{"formula": "YScS4 (yttrium scandium sulfide)", "sg": "P-1, no. 2", "xc": "WC", "remark": "doubtful: it includes the strain energy of another functional's geometry", "YS2–ScS2 mixing energy (C2/m endmembers as reference) [meV/atom]": 13.34}